Ge<sub>7</sub>Se<sub>6</sub>Te (C2/m) | LDA | frequency of the lowest Γ-point optical mode (negative values denote imaginary frequencies) -93.60 cm⁻¹
SnZrBa<sub>2</sub>S<sub>6</sub> (P4/mmm) | MACE-MPA-0 (machine-learned potential) | frequency of the lowest Γ-point optical mode (negative values denote imaginary frequencies) -61.60 cm⁻¹
hcp Cu | EAM (force field) | frequency of the lowest Γ-point optical mode (negative values denote imaginary frequencies) 108.6 cm⁻¹
MoP (P63/mmc), +3% biaxial strain in the (0001) plane, other dimensions held | LDA | frequency of the lowest Γ-point optical mode (negative values denote imaginary frequencies) 167.0 cm⁻¹
ReW<sub>3</sub> (Immm), +3% strain applied along the [001] axis | r2SCAN | frequency of the lowest Γ-point optical mode (negative values denote imaginary frequencies) 93.69 cm⁻¹
TiHfSr<sub>2</sub>O<sub>6</sub> (I4/m) | SevenNet-l3i5 (machine-learned potential) | frequency of the lowest Γ-point optical mode (negative values denote imaginary frequencies) -42.55 cm⁻¹
GeInSbS<sub>4</sub> (I-4m2) | PET-MAD-S 1.6 (machine-learned potential) | frequency of the lowest Γ-point optical mode (negative values denote imaginary frequencies) -210.0 cm⁻¹
SrTl (Pm-3m), +2.4% biaxial strain in the (001) plane | PW91 | frequency of the lowest Γ-point optical mode (negative values denote imaginary frequencies) 81.04 cm⁻¹
CuPt-ordered GaInSb<sub>2</sub>, external pressure of 2 GPa | MACE-MPA-0 (machine-learned potential) | frequency of the lowest Γ-point optical mode (negative values denote imaginary frequencies) 36.57 cm⁻¹
MoW<sub>2</sub>N<sub>3</sub> (Imm2) | SevenNet-0 (machine-learned potential) | frequency of the lowest Γ-point optical mode (negative values denote imaginary frequencies) 64.35 cm⁻¹
wurtzite LiCl | PBE | frequency of the lowest Γ-point optical mode (negative values denote imaginary frequencies) 73.53 cm⁻¹
InS, 2D sheet, +4.5% uniaxial strain along the shortest lattice vector | PBEsol | frequency of the lowest Γ-point optical mode (negative values denote imaginary frequencies) 42.15 cm⁻¹